Simulation summary

BaLu2Rh6 (P-3m1, No. 164) / GGA-PBE / theoretical band gap: 0.0 eV
GaAs, doped with 10^19.65 cm⁻³ Be, grown at 850 °C with anion share 0.5 / r2SCAN (remark: in holes, at the solubility limit) / log10 of the doping limit per cm³: 20.64
(001)-oriented BaPtAl surface (P4/nmm, No. 129) / r2SCAN+rVV10 / surface energy: 0.3 J/m²
Lu2BeO4 (Pnma, No. 62) / r²SCAN / formation energy: -3.5 eV per atom
HfHgB (P-3m1, No. 164) / r²SCAN / density: 13.80 g/cm³ / energy above competing phases: -1 meV/atom / cohesive energy: 4.92 eV/atom / states at Fermi level: 0.19 per eV per atom
Na2MoO4 (I-42d) / r²SCAN / density: 2.92 g/cm³ / energy above competing phases: 45 meV/atom / cohesive energy: 4.93 eV/atom [measured: Na2MoO4 (Fd-3m): density 3.5 g/cm³]
(001)-oriented HfTeS surface (Pnma, No. 62) / r²SCAN / surface energy: 0.0 J/m²
MoS2: monolayer MoS2 with 2 C and 1 O added, and 2 S removed, structure 7b5c67 / PBEsol / energy from the start: 0.11 eV
CsPd3Bi2 (P-3m1, No. 164) / r2SCAN+rVV10 / density: 8.96 g/cm³ / energy above competing phases: 11 meV/atom / cohesive energy: 3.56 eV/atom / states at Fermi level: 0.49 per eV per atom
AcPd2Ge2 (I4/mmm, No. 139) / r²SCAN / volume: 21 Å³ per atom
Zr2AlN MAX phase / r2SCAN+rVV10 / density: 5.69 g/cm³ / energy above competing phases: 55 meV/atom / cohesive energy: 6.36 eV/atom / states at Fermi level: 0.37 per eV per atom
Sr-doped Ga32In4N36 / HSE06 multiphonon capture (equal parabolas, linear coupling) plus radiative capture / log10 of the hole capture coefficient: -7.50 cm³/s
NbGaB (Cmcm, No. 63) / r²SCAN / formation energy: -0.5 eV per atom
BaLa3Al4Ge2 (Amm2, No. 38) / r²SCAN / energy above competing phases: 37 meV/atom / states at Fermi level: 0.33 per eV per atom
(101)-oriented PaON surface (P4/nmm, No. 129) / r2SCAN+rVV10 / semilocal ionisation energy: 5.42 eV / semilocal electron affinity: 3.47 eV
ThAl2Si2 (P4/mmm, No. 123) / r²SCAN / density: 6.13 g/cm³ / energy above competing phases: 22 meV/atom / cohesive energy: 4.85 eV/atom / states at Fermi level: 0.54 per eV per atom